Crystal, Symmetry, System, Theory, Remark, Result
ClSbV, No. 156, in the TaSbCl lattice, vdW-DF-cx, doubtful, density of states within about 0.2 eV of the Fermi level 0.621 states/eV per atom; spin polarisation near the Fermi level -15.21 %
Pd2Au3Cu2Si3, P2/m, -1.6% uniaxial strain along [010], DFT-PBE, -, density of states within about 0.2 eV of the Fermi level 0.288 states/eV per atom
CaIn2Si2, P4mm, -, DFT-PBEsol, "doubtful: the k-mesh, or the interpolation on it, may be too coarse", density of states within about 0.2 eV of the Fermi level 0.170 states/eV per atom
PbSnTe2, No. 51, biaxially strained by +1% in the (001) plane, DFT-PBEsol, doubtful, density of states within about 0.2 eV of the Fermi level 0.116 states/eV per atom
ordered Nb0.5Ta0.5Ge, No. 123, -, DFT (LDA), -, density of states within about 0.2 eV of the Fermi level 0.713 states/eV per atom; mean Fermi velocity 4.891 10⁵ m/s; shear modulus (Hill average) 65.16 GPa; Young's modulus (Hill average) 172.9 GPa; elastic constant C11 253.7 GPa; elastic constant C12 199.7 GPa
hcp Pd, No. 194, -, DFT-r2SCAN, -, density of states within about 0.2 eV of the Fermi level 2.288 states/eV per atom; mean Fermi velocity 2.469 10⁵ m/s
AlFe2Si, No. 225, -, DFT-r2SCAN, -, density of states within about 0.2 eV of the Fermi level 0.720 states/eV per atom; mean Fermi velocity 3.395 10⁵ m/s
ordered Sn0.5Ge0.25Si0.25, No. 160, +2.4% uniaxial strain parallel to [11-20], DFT-PBE, -, "density of states within about 0.2 eV of the Fermi level 0.190 states/eV per atom; mean Fermi velocity 4.882 10⁵ m/s; energy relative to the unstrained cell 2.611 meV/atom; uniaxial stress, positive in tension 1.274 GPa"
GePdPtSi, No. 11, biaxially strained by +1% in the (100) plane, DFT-PBEsol, -, "density of states within about 0.2 eV of the Fermi level 0.277 states/eV per atom; energy relative to the unstrained cell 2.194 meV/atom; mean in-plane stress, positive in tension 2.327 GPa"
Al2Nb, No. 225, -, DFT-PBEsol, -, density of states within about 0.2 eV of the Fermi level 1.102 states/eV per atom; mean Fermi velocity 3.774 10⁵ m/s
NbO6Pb2Zr, No. 99, biaxially strained by -1.2% in the (001) plane, DFT-PBEsol, -, "density of states within about 0.2 eV of the Fermi level 0.273 states/eV per atom; energy relative to the unstrained cell 2.895 meV/atom; mean in-plane stress, positive in tension -2.549 GPa"
LaO2TeTi, No. 123, -, DFT-PBE, -, density of states within about 0.2 eV of the Fermi level 0.446 states/eV per atom; spin polarisation near the Fermi level 7.50 %
CuPb2Zr, No. 129, biaxially strained by +3.6% in the (001) plane, DFT (LDA), -, density of states within about 0.2 eV of the Fermi level 0.530 states/eV per atom
CaCo2O5Sr, No. 47, -, r2SCAN+rVV10, -, density of states within about 0.2 eV of the Fermi level 0.426 states/eV per atom; spin polarisation near the Fermi level -82.86 %; largest spin moment on one atom 2.420 μB
AgBiCu2, No. 216, in the AgCu2Sn lattice, DFT-PBE, -, density of states within about 0.2 eV of the Fermi level 0.334 states/eV per atom; mean Fermi velocity 7.563 10⁵ m/s
AsIPdPt, -, "2D slab, under an in-plane biaxial strain of -1%", DFT-PBEsol, -, "density of states within about 0.2 eV of the Fermi level 0.432 states/eV per atom; energy relative to the unstrained cell 2.600 meV/atom; mean in-plane stress, positive in tension -1.181 N/m"
TiW3, No. 65, in the W3Mo lattice, DFT-PBEsol, -, "density of states within about 0.2 eV of the Fermi level 0.768 states/eV per atom; mean Fermi velocity 4.712 10⁵ m/s; Drude plasma energy (mean over directions) 6.555 eV; resistivity times mean free path, ρλ (mean over directions) 7.516 10⁻¹⁶ Ω m²"
FeNiPt, No. 156, -, DFT-PBEsol, -, density of states within about 0.2 eV of the Fermi level 0.841 states/eV per atom; mean Fermi velocity 4.113 10⁵ m/s; spin polarisation near the Fermi level -57.75 %; largest spin moment on one atom 2.806 μB
TiIr2Al, P4/mmm, -, DFT-PBEsol, -, density of states within about 0.2 eV of the Fermi level 0.393 states/eV per atom; mean Fermi velocity 5.068 10⁵ m/s
Al2IrLi, No. 225, -, DFT-PBE, -, density of states within about 0.2 eV of the Fermi level 0.391 states/eV per atom; mean Fermi velocity 7.796 10⁵ m/s
NiCu5, P-3m1, -, DFT-r2SCAN, -, density of states within about 0.2 eV of the Fermi level 0.415 states/eV per atom
BC2GaNa2, No. 187, -, DFT-PBE, -, density of states within about 0.2 eV of the Fermi level 0.143 states/eV per atom
MoWP2I2, P-6m2, at 1 GPa, DFT (LDA), -, density of states within about 0.2 eV of the Fermi level 0.654 states/eV per atom
beta-AlNi, -, "+2% strain along the [110] axis, no transverse cell relaxation", DFT-PBEsol, -, "density of states within about 0.2 eV of the Fermi level 0.417 states/eV per atom; mean Fermi velocity 7.014 10⁵ m/s; energy relative to the unstrained cell 4.610 meV/atom; uniaxial stress, positive in tension 6.133 GPa"
InP3Sb2, No. 187, in the Sb2GaP3 lattice, DFT-PBE, -, density of states within about 0.2 eV of the Fermi level 0.356 states/eV per atom
SeTeTi, No. 164, "+2% (0001) biaxial strain, out-of-plane dimension fixed", PBE+D3(BJ), doubtful, density of states within about 0.2 eV of the Fermi level 0.427 states/eV per atom
TaNbN2, P-6m2, -, LDA (VWN), -, density of states within about 0.2 eV of the Fermi level 0.191 states/eV per atom; mean Fermi velocity 4.602 10⁵ m/s
Cl6CoMnTl2, No. 164, -, DFT-PBE, -, density of states within about 0.2 eV of the Fermi level 0.735 states/eV per atom; spin polarisation near the Fermi level -54.15 %; largest spin moment on one atom 4.346 μB
AlNTi2 MAX phase, -, biaxially strained by +0.5% in the (10-10) plane, DFT-r2SCAN, -, density of states within about 0.2 eV of the Fermi level 0.453 states/eV per atom
CHf5N4, No. 166, biaxially strained by -1.2% in the (0001) plane, MS2, -, density of states within about 0.2 eV of the Fermi level 0.285 states/eV per atom
TiTaN, Cmmm, on the lattice of TiMoN, DFT-PBE, -, density of states within about 0.2 eV of the Fermi level 0.524 states/eV per atom
ordered Ta0.25Nb0.75P, No. 6, +1% uniaxial strain parallel to [001], DFT-r2SCAN, -, density of states within about 0.2 eV of the Fermi level 0.643 states/eV per atom